Relaxed structures from a DFT study of these cases:
- a 2-atom W cluster on α-cristobalite SiO2(101) with 4.9 Si-H per nm²
- a single W adatom on α-cristobalite SiO2(101) with 4.9 Si-H per nm²
- a 3-atom W cluster on α-cristobalite SiO2(101) with 4.9 Si-H per nm²
- a 4-atom W cluster on α-cristobalite SiO2(101) with 4.9 Si-H per nm²
- a 5-atom W cluster on α-cristobalite SiO2(101) with 4.9 Si-H per nm²
- a 6-atom W cluster on α-cristobalite SiO2(101) with 4.9 Si-H per nm²

They can include metastable forms and reference structures, such as a clean host or a free molecule. Learned potentials proposed many of the starting structures, and made any amorphous part.

A slab (H16O56Si32W5), relaxed in PBEsol with the first 40 atoms held:
109
Lattice="12.8567 0 0 -2.0524 12.6918 0 0 0 26.7" pbc="T T F"
H 7.08 2.814 2
H 3.353 5.987 2
H -0.375 9.16 2
H 8.755 12.333 2
H 1.73 0.184 2.474
H 10.859 3.357 2.474
H 7.132 6.53 2.474
H 3.405 9.703 2.474
O 5.86 1.102 3.332
O 2.133 4.275 3.332
O 11.262 7.448 3.332
O 7.535 10.621 3.332
Si 6.589 2.542 3.355
Si 2.862 5.715 3.355
Si -0.866 8.888 3.355
Si 8.264 12.061 3.355
Si 2.254 0.294 3.843
O 9.267 0.518 3.774
Si 11.383 3.467 3.843
O 5.539 3.691 3.774
Si 7.656 6.64 3.843
O 1.812 6.864 3.774
Si 3.929 9.813 3.843
O 10.941 10.037 3.774
O 0 2.816 3.898
O 9.129 5.989 3.898
O 5.402 9.162 3.898
O 1.675 12.335 3.898
Si 5.232 0.017 4.345
O 2.383 1.84 4.29
Si 1.505 3.19 4.345
O 11.512 5.013 4.29
Si 10.634 6.363 4.345
O 7.785 8.186 4.29
Si 6.907 9.536 4.345
O 4.058 11.359 4.29
O 7.806 2.578 4.414
O 4.078 5.75 4.414
O 0.351 8.923 4.414
O 9.48 12.096 4.414
Si 9.098 1.718 4.856
O 10.407 2.67 4.88
Si 5.37 4.893 4.857
O 6.689 5.838 4.882
Si 1.651 8.06 4.859
O 2.957 9.023 4.881
Si 10.788 11.243 4.873
O -0.761 12.195 4.876
O 5.288 0.641 5.848
O 1.58 3.799 5.843
O 6.966 10.155 5.848
O 10.683 6.969 5.856
O 1.471 7.436 6.345
O 8.81 1.147 6.358
O 5.074 4.363 6.364
O 10.636 10.712 6.399
O 5.755 8.273 7.241
O 9.787 4.939 7.302
Si 10.24 6.5 7.341
Si 6.502 9.704 7.33
Si 4.873 0.31 7.377
Si 1.23 3.568 7.406
O 2.086 11.566 7.411
O 11.133 1.119 7.536
O 7.345 3.967 7.515
O 0.035 9.817 7.556
O 0.575 2.124 7.658
Si 9.56 1.292 7.787
Si 5.839 4.463 7.79
O 0.184 4.727 7.842
O 3.586 6.835 7.839
Si 2.153 7.59 7.811
Si -1.462 10.429 7.815
O 3.837 1.416 7.934
O 8.964 7.376 7.853
O 5.426 10.774 7.905
O 2.456 9.129 8.219
O 6.216 0.344 8.324
O 2.569 3.722 8.319
Si 8.744 4.173 8.291
Si 5.059 7.296 8.347
O 7.769 9.684 8.348
Si 1.401 10.374 8.277
O 5.949 5.947 8.429
O 11.435 6.697 8.418
O 9.265 2.671 8.578
O 10.437 9.4 8.63
Si 12.273 1.542 8.7
O 8.912 0.12 8.808
Si 8.993 8.704 8.811
O -1.154 11.658 8.814
Si 3.707 2.718 8.897
O 5.125 3.516 8.896
Si -0.083 5.916 8.908
O 1.176 6.94 8.933
Si 5.355 12.075 8.854
H 11.758 2.871 9.412
H 8.615 4.878 9.591
H 5.03 7.956 9.675
H 1.227 10.789 9.686
H 8.794 8.344 10.231
H 3.391 2.309 10.289
H -0.29 5.401 10.284
H 5.164 11.729 10.281
W 10.789 12.545 10.275
W 10.471 0.072 10.535
W 11.395 2.13 11.267
W 0.827 1.284 12.022
W 11.693 0.426 12.814

A slab (H16O56Si32W5, net moment 2 μB), relaxed in rev-vdW-DF2 with the first 40 atoms held:
109
Lattice="12.8567 0 0 -2.0524 12.6918 0 0 0 26.7" pbc="T T F"
H 7.08 2.814 2
H 3.353 5.987 2
H -0.375 9.16 2
H 8.755 12.333 2
H 1.73 0.184 2.474
H 10.859 3.357 2.474
H 7.132 6.53 2.474
H 3.405 9.703 2.474
O 5.86 1.102 3.332
O 2.133 4.275 3.332
O 11.262 7.448 3.332
O 7.535 10.621 3.332
Si 6.589 2.542 3.355
Si 2.862 5.715 3.355
Si -0.866 8.888 3.355
Si 8.264 12.061 3.355
Si 2.254 0.294 3.843
O 9.267 0.518 3.774
Si 11.383 3.467 3.843
O 5.539 3.691 3.774
Si 7.656 6.64 3.843
O 1.812 6.864 3.774
Si 3.929 9.813 3.843
O 10.941 10.037 3.774
O 0 2.816 3.898
O 9.129 5.989 3.898
O 5.402 9.162 3.898
O 1.675 12.335 3.898
Si 5.232 0.017 4.345
O 2.383 1.84 4.29
Si 1.505 3.19 4.345
O 11.512 5.013 4.29
Si 10.634 6.363 4.345
O 7.785 8.186 4.29
Si 6.907 9.536 4.345
O 4.058 11.359 4.29
O 7.806 2.578 4.414
O 4.078 5.75 4.414
O 0.351 8.923 4.414
O 9.48 12.096 4.414
Si 9.099 1.715 4.866
O 10.415 2.668 4.894
Si 5.375 4.887 4.868
O 6.688 5.846 4.891
Si 1.65 8.059 4.866
O 2.96 9.021 4.892
Si 10.781 11.243 4.857
O -0.757 12.185 4.895
O 5.261 0.648 5.847
O 1.561 3.825 5.842
O 10.695 6.994 5.844
O 6.959 10.173 5.842
O 8.848 1.124 6.366
O 5.157 4.284 6.36
O 1.427 7.458 6.356
O 10.559 10.688 6.377
O 0.497 1.887 7.271
Si 1.057 3.417 7.333
O 9.384 5.243 7.309
Si 10.162 6.671 7.343
O 5.695 8.393 7.318
Si 6.44 9.834 7.341
Si 4.817 0.342 7.375
O 2.14 11.532 7.442
O 11.088 0.694 7.69
Si 9.589 1.279 7.806
Si 5.807 4.407 7.85
O -0.092 4.473 7.807
O 9.151 7.853 7.793
O -0.113 10.185 7.822
Si -1.612 10.772 7.835
O 5.382 10.982 7.803
O 3.711 1.419 7.867
O 7.281 3.729 7.87
O 3.569 6.892 7.852
Si 2.072 7.519 7.85
O 9.679 2.81 8.32
O 5.979 5.959 8.311
O 6.107 0.482 8.366
Si 12.515 1.046 8.424
O 2.268 3.547 8.412
Si 8.77 4.164 8.367
O 11.386 6.639 8.412
Si 5.063 7.306 8.361
O 2.192 9.055 8.383
O 7.664 9.871 8.404
Si 1.389 10.468 8.421
O -1.614 12.255 8.564
O 1.139 6.647 8.846
O 8.731 0.382 8.912
Si 3.543 2.667 8.919
O 4.866 3.615 8.905
Si -0.2 5.718 8.869
Si 8.931 9 8.944
O 10.317 9.944 8.924
Si 5.259 12.203 8.871
H 12.544 1.895 9.623
H 8.775 4.714 9.737
H 5.055 7.856 9.732
H 1.325 10.98 9.805
H -0.405 5.227 10.242
H 5.029 11.731 10.248
H 3.323 2.176 10.289
H 8.741 8.393 10.264
W 10.102 11.54 10.581
W 8.01 12.517 10.893
W 11.476 0.701 12.707
W 10.945 11.465 12.784
W 8.54 11.266 12.983

A slab (H16O56Si32W6, net moment 2 μB), relaxed in r2SCAN+rVV10 with the first 40 atoms held:
110
Lattice="12.8567 0 0 -2.0524 12.6918 0 0 0 26.7" pbc="T T F"
H 7.08 2.814 2
H 3.353 5.987 2
H -0.375 9.16 2
H 8.755 12.333 2
H 1.73 0.184 2.474
H 10.859 3.357 2.474
H 7.132 6.53 2.474
H 3.405 9.703 2.474
O 5.86 1.102 3.332
O 2.133 4.275 3.332
O 11.262 7.448 3.332
O 7.535 10.621 3.332
Si 6.589 2.542 3.355
Si 2.862 5.715 3.355
Si -0.866 8.888 3.355
Si 8.264 12.061 3.355
Si 2.254 0.294 3.843
O 9.267 0.518 3.774
Si 11.383 3.467 3.843
O 5.539 3.691 3.774
Si 7.656 6.64 3.843
O 1.812 6.864 3.774
Si 3.929 9.813 3.843
O 10.941 10.037 3.774
O 0 2.816 3.898
O 9.129 5.989 3.898
O 5.402 9.162 3.898
O 1.675 12.335 3.898
Si 5.232 0.017 4.345
O 2.383 1.84 4.29
Si 1.505 3.19 4.345
O 11.512 5.013 4.29
Si 10.634 6.363 4.345
O 7.785 8.186 4.29
Si 6.907 9.536 4.345
O 4.058 11.359 4.29
O 7.806 2.578 4.414
O 4.078 5.75 4.414
O 0.351 8.923 4.414
O 9.48 12.096 4.414
Si 5.377 4.892 4.845
Si 1.652 8.066 4.843
Si 10.778 11.24 4.845
Si 9.102 1.722 4.857
O 10.413 2.67 4.861
O 6.677 5.853 4.862
O 2.954 9.021 4.868
O -0.773 12.191 4.867
O 5.27 0.647 5.833
O 1.569 3.812 5.833
O 10.614 6.976 5.841
O 6.94 10.176 5.83
O 5.157 4.305 6.323
O 1.462 7.476 6.337
O 10.589 10.646 6.339
O 8.916 1.147 6.351
Si 4.726 0.355 7.32
Si 1.052 3.52 7.327
O 5.732 8.409 7.328
Si 6.394 9.876 7.314
O 1.943 11.604 7.308
O 0.293 2.099 7.354
Si 10.129 6.672 7.351
O 9.482 5.226 7.487
O 7.37 3.806 7.669
O 0 4.689 7.724
Si 9.519 1.29 7.85
O 3.663 1.487 7.755
Si 5.885 4.404 7.769
O 3.598 6.964 7.843
Si 2.135 7.626 7.8
O 9.093 7.839 7.811
Si -1.632 10.803 7.816
O 5.32 10.988 7.761
O 11.002 0.628 7.884
O -0.169 10.13 7.89
O 5.984 5.955 8.252
O 11.45 6.841 8.297
Si 5.107 7.302 8.337
O 2.243 9.17 8.254
Si 1.342 10.513 8.339
O -1.51 12.346 8.268
O 5.937 0.384 8.388
Si 12.5 1.004 8.357
O 9.643 2.799 8.381
O 2.264 3.587 8.39
O 7.632 9.954 8.366
Si 8.739 4.171 8.562
Si -0.145 5.944 8.711
O 8.562 0.43 8.831
Si 3.571 2.713 8.82
O 4.908 3.608 8.788
O 1.185 6.825 8.846
Si 8.929 9.105 8.781
Si 5.182 12.21 8.83
O 10.249 10.016 8.851
H 12.528 1.514 9.737
H 5.111 7.822 9.713
H 1.373 11.032 9.714
H 7.207 4.003 10.003
H -0.355 5.377 10.1
H 3.376 2.213 10.185
H 8.618 8.747 10.222
H 4.98 11.683 10.184
W 8.241 5.06 10.946
W 10.723 5.254 10.958
W 9.389 7.301 11.327
W 9.087 4.191 13.013
W 10.818 5.837 13.228
W 8.43 6.527 13.339

A slab (H16O56Si32W6, net moment 2 μB), relaxed in r2SCAN+rVV10 with the first 40 atoms held:
110
Lattice="12.8567 0 0 -2.0524 12.6918 0 0 0 26.7" pbc="T T F"
H 7.08 2.814 2
H 3.353 5.987 2
H -0.375 9.16 2
H 8.755 12.333 2
H 1.73 0.184 2.474
H 10.859 3.357 2.474
H 7.132 6.53 2.474
H 3.405 9.703 2.474
O 5.86 1.102 3.332
O 2.133 4.275 3.332
O 11.262 7.448 3.332
O 7.535 10.621 3.332
Si 6.589 2.542 3.355
Si 2.862 5.715 3.355
Si -0.866 8.888 3.355
Si 8.264 12.061 3.355
Si 2.254 0.294 3.843
O 9.267 0.518 3.774
Si 11.383 3.467 3.843
O 5.539 3.691 3.774
Si 7.656 6.64 3.843
O 1.812 6.864 3.774
Si 3.929 9.813 3.843
O 10.941 10.037 3.774
O 0 2.816 3.898
O 9.129 5.989 3.898
O 5.402 9.162 3.898
O 1.675 12.335 3.898
Si 5.232 0.017 4.345
O 2.383 1.84 4.29
Si 1.505 3.19 4.345
O 11.512 5.013 4.29
Si 10.634 6.363 4.345
O 7.785 8.186 4.29
Si 6.907 9.536 4.345
O 4.058 11.359 4.29
O 7.806 2.578 4.414
O 4.078 5.75 4.414
O 0.351 8.923 4.414
O 9.48 12.096 4.414
Si 9.104 1.719 4.849
Si 5.378 4.893 4.836
Si 1.652 8.068 4.845
Si 10.776 11.238 4.847
O 10.41 2.672 4.858
O 6.676 5.852 4.868
O 2.955 9.019 4.867
O -0.775 12.193 4.862
O 5.261 0.645 5.835
O 1.509 3.821 5.841
O 10.67 6.988 5.83
O 6.935 10.148 5.84
O 8.908 1.12 6.327
O 5.153 4.306 6.321
O 1.495 7.473 6.347
O 10.572 10.637 6.321
Si 4.713 0.398 7.331
Si 0.989 3.543 7.342
Si 9.986 6.763 7.268
Si 6.404 9.943 7.347
O 0.264 2.11 7.388
O 9.314 5.314 7.37
O 5.564 8.533 7.369
O 1.89 11.669 7.355
O 9.002 7.973 7.624
O 3.685 1.582 7.73
O 5.37 11.124 7.723
Si 9.528 1.345 7.809
O 7.291 3.777 7.818
Si 5.833 4.413 7.779
O -0.067 4.707 7.784
Si -1.703 10.764 7.823
O 10.981 0.635 7.887
Si 2.045 7.671 7.852
O -0.21 10.126 7.877
O 3.508 6.988 8.049
O 9.72 2.903 8.151
O 5.972 6.02 8.165
Si 5.048 7.353 8.309
O 2.193 9.216 8.27
O -1.546 12.321 8.254
O 5.915 0.437 8.405
Si 12.481 0.981 8.371
O 2.212 3.632 8.394
O 11.242 6.803 8.368
O 7.578 9.93 8.434
Si 1.271 10.557 8.354
Si 8.759 4.2 8.498
O 8.533 0.598 8.838
Si 3.522 2.769 8.824
O 4.822 3.737 8.836
Si -0.279 5.958 8.762
O 1.014 6.905 8.847
O 10.198 9.963 8.819
Si 5.202 12.309 8.827
Si 8.857 9.011 8.952
H 1.285 11.055 9.737
H 12.518 1.475 9.756
H 5.326 7.7 9.768
H 3.335 2.236 10.176
H -0.646 5.527 10.174
W 7.229 6.749 10.192
H 5.021 11.752 10.171
H 8.222 2.974 10.327
W 10.112 6.167 10.437
H 8.749 9.882 10.887
W 8.278 4.631 10.951
W 8.882 8.158 11.309
W 7.329 6.697 12.583
W 9.564 5.798 12.746

A slab (H16O56Si32W6), relaxed in r2SCAN+rVV10 with the first 40 atoms held:
110
Lattice="12.8567 0 0 -2.0524 12.6918 0 0 0 26.7" pbc="T T F"
H 7.08 2.814 2
H 3.353 5.987 2
H -0.375 9.16 2
H 8.755 12.333 2
H 1.73 0.184 2.474
H 10.859 3.357 2.474
H 7.132 6.53 2.474
H 3.405 9.703 2.474
O 5.86 1.102 3.332
O 2.133 4.275 3.332
O 11.262 7.448 3.332
O 7.535 10.621 3.332
Si 6.589 2.542 3.355
Si 2.862 5.715 3.355
Si -0.866 8.888 3.355
Si 8.264 12.061 3.355
Si 2.254 0.294 3.843
O 9.267 0.518 3.774
Si 11.383 3.467 3.843
O 5.539 3.691 3.774
Si 7.656 6.64 3.843
O 1.812 6.864 3.774
Si 3.929 9.813 3.843
O 10.941 10.037 3.774
O 0 2.816 3.898
O 9.129 5.989 3.898
O 5.402 9.162 3.898
O 1.675 12.335 3.898
Si 5.232 0.017 4.345
O 2.383 1.84 4.29
Si 1.505 3.19 4.345
O 11.512 5.013 4.29
Si 10.634 6.363 4.345
O 7.785 8.186 4.29
Si 6.907 9.536 4.345
O 4.058 11.359 4.29
O 7.806 2.578 4.414
O 4.078 5.75 4.414
O 0.351 8.923 4.414
O 9.48 12.096 4.414
Si 9.102 1.721 4.836
Si 5.371 4.893 4.839
Si 10.778 11.238 4.848
O 10.413 2.664 4.868
O 6.674 5.848 4.865
Si 1.645 8.064 4.851
O 2.952 9.018 4.865
O -0.775 12.195 4.865
O 5.3 0.665 5.824
O 1.548 3.829 5.83
O 10.677 6.959 5.84
O 6.979 10.187 5.822
O 8.906 1.102 6.322
O 5.143 4.305 6.331
O 1.433 7.495 6.348
O 10.591 10.655 6.34
Si 4.858 0.394 7.346
Si 6.509 9.932 7.341
Si 1.164 3.603 7.377
Si 10.276 6.678 7.383
O 5.706 8.538 7.373
O 2.076 11.655 7.408
O 0.518 2.132 7.526
O 7.478 4.062 7.512
O 9.761 5.175 7.573
O 11.139 0.695 7.702
Si 9.649 1.295 7.73
Si 5.97 4.538 7.698
O 3.817 1.541 7.808
O 3.599 7.009 7.757
Si 2.126 7.652 7.802
O 9.178 7.803 7.783
O -0.092 10.173 7.788
Si -1.588 10.778 7.804
O 5.534 11.133 7.795
O 0.113 4.716 7.865
O 5.95 6.064 8.184
O 2.287 9.199 8.243
O 6.128 0.489 8.343
O 9.668 2.794 8.304
O 2.506 3.742 8.293
O 11.572 6.915 8.331
Si 5.063 7.398 8.317
Si 1.383 10.534 8.347
O -1.461 12.321 8.279
Si 12.595 0.997 8.369
O 7.761 9.925 8.359
Si 8.752 4.3 8.578
Si 3.705 2.796 8.812
O 5.155 3.616 8.844
Si 9.027 9.024 8.833
O 10.351 9.96 8.846
O 8.765 0.532 8.91
Si -0.092 5.972 8.88
O 1.257 6.868 8.909
Si 5.329 12.311 8.887
H 8.445 5.815 9.358
H 5.024 7.85 9.715
H 1.334 11.007 9.739
H 12.444 1.415 9.77
H 3.489 2.382 10.203
H -0.374 5.493 10.237
H 8.799 8.539 10.201
H 5.105 11.77 10.225
W 8.698 2.44 10.345
W 6.545 3.367 10.656
W 8.425 5.051 11.078
W 9.477 3.38 12.492
W 7.43 2.176 12.72
W 6.984 4.47 12.905

A slab (H16O56Si32W6), relaxed in r2SCAN+rVV10 with the first 40 atoms held:
110
Lattice="12.8567 0 0 -2.0524 12.6918 0 0 0 26.7" pbc="T T F"
H 7.08 2.814 2
H 3.353 5.987 2
H -0.375 9.16 2
H 8.755 12.333 2
H 1.73 0.184 2.474
H 10.859 3.357 2.474
H 7.132 6.53 2.474
H 3.405 9.703 2.474
O 5.86 1.102 3.332
O 2.133 4.275 3.332
O 11.262 7.448 3.332
O 7.535 10.621 3.332
Si 6.589 2.542 3.355
Si 2.862 5.715 3.355
Si -0.866 8.888 3.355
Si 8.264 12.061 3.355
Si 2.254 0.294 3.843
O 9.267 0.518 3.774
Si 11.383 3.467 3.843
O 5.539 3.691 3.774
Si 7.656 6.64 3.843
O 1.812 6.864 3.774
Si 3.929 9.813 3.843
O 10.941 10.037 3.774
O 0 2.816 3.898
O 9.129 5.989 3.898
O 5.402 9.162 3.898
O 1.675 12.335 3.898
Si 5.232 0.017 4.345
O 2.383 1.84 4.29
Si 1.505 3.19 4.345
O 11.512 5.013 4.29
Si 10.634 6.363 4.345
O 7.785 8.186 4.29
Si 6.907 9.536 4.345
O 4.058 11.359 4.29
O 7.806 2.578 4.414
O 4.078 5.75 4.414
O 0.351 8.923 4.414
O 9.48 12.096 4.414
Si 9.103 1.723 4.836
Si 5.372 4.893 4.835
Si 10.779 11.238 4.847
O 10.413 2.665 4.869
O 6.676 5.845 4.866
Si 1.648 8.064 4.851
O 2.951 9.022 4.863
O -0.775 12.197 4.864
O 5.296 0.658 5.828
O 1.55 3.829 5.83
O 10.643 6.965 5.841
O 6.982 10.2 5.811
O 8.901 1.117 6.327
O 5.149 4.29 6.323
O 1.466 7.479 6.344
O 10.598 10.653 6.338
O 5.744 8.498 7.334
Si 6.51 9.914 7.322
Si 4.867 0.398 7.356
Si 1.173 3.605 7.379
Si 10.235 6.688 7.39
O 2.07 11.669 7.443
O 0.546 2.127 7.535
O 9.662 5.195 7.529
O 7.455 3.899 7.574
O 11.148 0.721 7.682
Si 9.641 1.274 7.739
Si 5.986 4.508 7.682
O 3.852 1.566 7.825
O 3.628 6.992 7.791
Si 2.151 7.638 7.804
O 9.155 7.812 7.83
O -0.087 10.168 7.789
Si -1.584 10.774 7.804
O 5.478 11.076 7.762
O 0.11 4.702 7.869
O 6.021 6.04 8.148
O 2.304 9.192 8.227
O 6.15 0.482 8.342
O 2.518 3.758 8.29
O 11.558 6.885 8.302
Si 5.117 7.368 8.301
O 7.756 9.958 8.337
O -1.456 12.32 8.271
Si 12.603 0.996 8.363
O 9.624 2.749 8.388
Si 1.388 10.518 8.356
Si 8.776 4.259 8.577
Si 3.711 2.818 8.827
O 10.352 9.968 8.845
O 8.789 0.426 8.888
O 5.157 3.652 8.869
Si -0.1 5.969 8.874
O 1.253 6.863 8.893
Si 9.009 9.054 8.864
Si 5.323 12.248 8.861
H 5.118 7.821 9.699
H 12.438 1.408 9.765
H 1.337 10.961 9.758
H 3.486 2.401 10.216
H -0.374 5.499 10.235
H 8.746 8.653 10.241
H 5.091 11.714 10.201
W 8.763 2.155 10.507
H 9.203 6.398 10.541
W 6.624 3.269 10.577
W 8.557 4.812 11.036
W 9.503 3.145 12.613
W 7.567 1.785 12.758
W 6.949 4.025 12.847

A slab (H16O56Si32W6), relaxed in r2SCAN+rVV10 with the first 40 atoms held:
110
Lattice="12.8567 0 0 -2.0524 12.6918 0 0 0 26.7" pbc="T T F"
H 7.08 2.814 2
H 3.353 5.987 2
H -0.375 9.16 2
H 8.755 12.333 2
H 1.73 0.184 2.474
H 10.859 3.357 2.474
H 7.132 6.53 2.474
H 3.405 9.703 2.474
O 5.86 1.102 3.332
O 2.133 4.275 3.332
O 11.262 7.448 3.332
O 7.535 10.621 3.332
Si 6.589 2.542 3.355
Si 2.862 5.715 3.355
Si -0.866 8.888 3.355
Si 8.264 12.061 3.355
Si 2.254 0.294 3.843
O 9.267 0.518 3.774
Si 11.383 3.467 3.843
O 5.539 3.691 3.774
Si 7.656 6.64 3.843
O 1.812 6.864 3.774
Si 3.929 9.813 3.843
O 10.941 10.037 3.774
O 0 2.816 3.898
O 9.129 5.989 3.898
O 5.402 9.162 3.898
O 1.675 12.335 3.898
Si 5.232 0.017 4.345
O 2.383 1.84 4.29
Si 1.505 3.19 4.345
O 11.512 5.013 4.29
Si 10.634 6.363 4.345
O 7.785 8.186 4.29
Si 6.907 9.536 4.345
O 4.058 11.359 4.29
O 7.806 2.578 4.414
O 4.078 5.75 4.414
O 0.351 8.923 4.414
O 9.48 12.096 4.414
Si 9.103 1.719 4.85
Si 5.37 4.89 4.847
Si 1.648 8.066 4.846
Si 10.778 11.237 4.846
O 10.411 2.667 4.866
O 6.678 5.84 4.868
O 2.953 9.019 4.862
O -0.776 12.194 4.864
O 5.282 0.651 5.826
O 1.516 3.816 5.833
O 10.706 7.056 5.803
O 6.973 10.148 5.835
O 5.131 4.306 6.344
O 1.451 7.48 6.335
O 10.567 10.657 6.335
O 8.902 1.149 6.355
O 9.409 5.304 7.162
Si 4.702 0.405 7.306
Si 1.017 3.608 7.349
Si 10.119 6.75 7.272
Si 6.396 9.944 7.324
O 1.828 11.71 7.324
O 5.545 8.57 7.369
O 0.298 2.166 7.473
O 3.729 1.641 7.675
O 9.051 7.887 7.696
O 5.463 11.216 7.654
Si 9.521 1.367 7.83
O 7.299 3.901 7.784
Si 5.825 4.53 7.783
O -0.018 4.77 7.76
Si 2.036 7.684 7.829
Si -1.693 10.809 7.829
O 10.976 0.687 7.94
O 3.494 7.004 7.95
O -0.222 10.151 7.909
O 9.671 2.918 8.23
O 5.906 6.083 8.181
O 2.206 9.25 8.199
O 2.303 3.727 8.335
Si 8.801 4.293 8.284
Si 1.28 10.572 8.343
O -1.554 12.362 8.259
O 5.895 0.394 8.388
Si 12.494 1.029 8.422
O 11.29 6.774 8.384
Si 5.001 7.417 8.37
O 7.581 9.917 8.419
Si 3.516 2.772 8.808
Si -0.243 5.962 8.844
Si 8.893 9.051 8.822
O 10.182 10.028 8.84
Si 5.169 12.283 8.84
O 8.496 0.667 8.923
O 4.919 3.695 8.914
O 1.027 6.966 8.86
H 8.899 4.946 9.585
H 1.334 11.07 9.724
H 12.509 1.474 9.821
H 5.082 7.876 9.763
H 3.275 2.205 10.13
H 5.047 11.605 10.129
H -0.43 5.422 10.192
H 8.718 8.478 10.159
W 7.882 1.872 10.902
W 6.019 3.396 10.882
W 6.589 5.282 12.426
W 8.063 3.439 12.849
W 6.674 1.517 12.91
W 5.272 3.51 13.177

A slab (H16O56Si32W6), relaxed in PBEsol with the first 40 atoms held:
110
Lattice="12.8567 0 0 -2.0524 12.6918 0 0 0 26.7" pbc="T T F"
H 7.08 2.814 2
H 3.353 5.987 2
H -0.375 9.16 2
H 8.755 12.333 2
H 1.73 0.184 2.474
H 10.859 3.357 2.474
H 7.132 6.53 2.474
H 3.405 9.703 2.474
O 5.86 1.102 3.332
O 2.133 4.275 3.332
O 11.262 7.448 3.332
O 7.535 10.621 3.332
Si 6.589 2.542 3.355
Si 2.862 5.715 3.355
Si -0.866 8.888 3.355
Si 8.264 12.061 3.355
Si 2.254 0.294 3.843
O 9.267 0.518 3.774
Si 11.383 3.467 3.843
O 5.539 3.691 3.774
Si 7.656 6.64 3.843
O 1.812 6.864 3.774
Si 3.929 9.813 3.843
O 10.941 10.037 3.774
O 0 2.816 3.898
O 9.129 5.989 3.898
O 5.402 9.162 3.898
O 1.675 12.335 3.898
Si 5.232 0.017 4.345
O 2.383 1.84 4.29
Si 1.505 3.19 4.345
O 11.512 5.013 4.29
Si 10.634 6.363 4.345
O 7.785 8.186 4.29
Si 6.907 9.536 4.345
O 4.058 11.359 4.29
O 7.806 2.578 4.414
O 4.078 5.75 4.414
O 0.351 8.923 4.414
O 9.48 12.096 4.414
Si 9.106 1.719 4.86
O 10.418 2.669 4.883
Si 5.373 4.889 4.86
O 6.685 5.841 4.885
Si 1.651 8.065 4.86
O 2.96 9.021 4.88
Si 10.781 11.236 4.86
O -0.769 12.196 4.881
O 5.284 0.648 5.837
O 1.522 3.812 5.844
O 10.707 7.04 5.82
O 6.963 10.143 5.849
O 8.904 1.151 6.374
O 5.13 4.309 6.367
O 1.452 7.485 6.359
O 10.569 10.662 6.359
O 9.422 5.279 7.217
Si 4.705 0.385 7.324
Si 10.129 6.732 7.302
O 1.83 11.684 7.33
Si 1.04 3.598 7.373
O 5.554 8.554 7.404
Si 6.4 9.939 7.353
O 0.33 2.147 7.505
O 3.72 1.617 7.704
O 9.054 7.872 7.722
O 5.463 11.209 7.706
Si 9.545 1.358 7.848
O 7.31 3.875 7.798
Si 5.835 4.517 7.811
O -0.011 4.754 7.789
O 11 0.665 7.945
Si 2.046 7.678 7.861
O -0.213 10.12 7.938
Si -1.682 10.799 7.861
O 3.503 6.981 7.976
O 5.922 6.066 8.247
O 9.702 2.905 8.287
Si 8.802 4.272 8.35
O 2.228 9.242 8.26
O -1.525 12.348 8.322
O 5.891 0.378 8.422
O 2.329 3.735 8.362
O 11.303 6.775 8.421
Si 5.007 7.407 8.419
Si 1.287 10.564 8.381
Si 12.511 1.019 8.463
O 7.593 9.916 8.451
Si 3.523 2.748 8.85
Si -0.23 5.948 8.881
O 1.045 6.955 8.907
Si 8.902 9.036 8.856
O 10.197 10.016 8.886
Si 5.168 12.278 8.909
O 8.529 0.648 8.957
O 4.945 3.661 8.954
H 8.875 4.922 9.67
H 5.079 7.867 9.824
H 1.335 11.085 9.766
H 12.501 1.473 9.871
H 3.28 2.198 10.195
H -0.424 5.408 10.242
H 8.721 8.462 10.206
H 5.064 11.594 10.212
W 7.924 1.82 10.844
W 6.046 3.301 10.883
W 6.587 5.171 12.489
W 6.74 1.415 12.876
W 8.081 3.355 12.86
W 5.298 3.352 13.181
